Ni3Al in Pm-3m, N migration by the interstitial mechanism, under 1 bar each of NH3 and H2, as if the solution stayed dilute and no compound formed / r2SCAN+rVV10 + harmonic transition-state theory on rescaled r2SCAN geometries and vibrations (remark: not checked against measurements; run without spin, though r2SCAN would give the crystal moments; beyond the dilute limit, so only a formal value) / log10 permeability in atoms/(m·s) at 400 °C: 4.4 / log10 permeability in atoms/(m·s) at 800 °C: 12.0
trinickel silicide in Pm-3m, no. 221, He_i diffusion, under 1 bar of He, as if the solution stayed dilute and no compound formed / RPBE + harmonic transition-state theory on rescaled r2SCAN geometries and vibrations (remark: not checked against measurements) / log10 permeability in atoms/(m·s) at 100 °C: -55.4 / log10 permeability in atoms/(m·s) at 400 °C: -23.2 / log10 permeability in atoms/(m·s) at 800 °C: -8.2
Ni2Al3 in P-3m1, no. 164, I_i diffusion, at rest I takes a site of Al and pushes that atom out, in the fastest direction, along [001], under 1 bar each of HI and H2, as if the solution stayed dilute and no compound formed / RPBE + harmonic transition-state theory on rescaled r2SCAN geometries and vibrations (remark: not checked against measurements; the lowest interstitial has a host atom off its site, which may take a high barrier to reach; in the undisturbed crystal it would dissolve less, bind to vacancies much more strongly and perhaps move faster; one saddle of the network is mostly a move of host atoms, with an assumed prefactor; reaching this path from the most stable site may cost more) / log10 permeability in atoms/(m·s) at 100 °C: -58.8 / log10 permeability in atoms/(m·s) at 400 °C: -25.0 / log10 permeability in atoms/(m·s) at 800 °C: -9.3
molybdenum monocarbide in P-6m2, no. 187, F_i diffusion, on the way F takes a site of C and pushes that atom out, in the fastest direction, along [001], under 1 bar each of HF and H2, as if the solution stayed dilute and no compound formed / RPBE + harmonic transition-state theory on rescaled r2SCAN geometries and vibrations (remark: not checked against measurements) / log10 permeability in atoms/(m·s) at 100 °C: -87.0 / log10 permeability in atoms/(m·s) at 400 °C: -40.2 / log10 permeability in atoms/(m·s) at 800 °C: -18.5
Au in Fm-3m, Cl migration by the interstitial mechanism, under 1 bar of Cl2, as if the solution stayed dilute and no compound formed / RPBE + harmonic transition-state theory on rescaled r2SCAN geometries and vibrations (remark: not checked against measurements; the small cell strains the interstitial, raising its energy; the small cell strains the saddle, raising its energy; the barrier differs much at the rougher settings that chose the path) / log10 permeability in atoms/(m·s) at 100 °C: -28.5 / log10 permeability in atoms/(m·s) at 400 °C: -7.5 / log10 permeability in atoms/(m·s) at 800 °C: 2.2
Nb4N3 in I4/mmm, F migration by the interstitial mechanism, at rest F takes a site of N and pushes that atom out, in the fastest direction, nearly isotropic, under 1 bar of F2, as if the solution stayed dilute and no compound formed / r2SCAN + harmonic transition-state theory (remark: not checked against measurements; the lowest interstitial has a host atom off its site, which may take a high barrier to reach; beyond the dilute limit, so only a formal value) / log10 permeability in atoms/(m·s) at 100 °C: -8.7 / log10 permeability in atoms/(m·s) at 400 °C: 3.6 / log10 permeability in atoms/(m·s) at 800 °C: 9.4
OsAl in Pm-3m, no. 221, He_i diffusion, under 1 bar of He, as if the solution stayed dilute and no compound formed / RPBE + harmonic transition-state theory on rescaled r2SCAN geometries and vibrations (remark: not checked against measurements) / log10 permeability in atoms/(m·s) at 100 °C: -60.4 / log10 permeability in atoms/(m·s) at 400 °C: -26.1 / log10 permeability in atoms/(m·s) at 800 °C: -10.2
molybdenum disilicide in I4/mmm, no. 139, S_i diffusion, in the fastest direction, within the (001) plane, under 1 bar of S2, as if the solution stayed dilute and no compound formed / PBEsol + harmonic transition-state theory on rescaled r2SCAN geometries and vibrations (remark: not checked against measurements) / log10 permeability in atoms/(m·s) at 100 °C: -68.8 / log10 permeability in atoms/(m·s) at 400 °C: -30.4 / log10 permeability in atoms/(m·s) at 800 °C: -12.6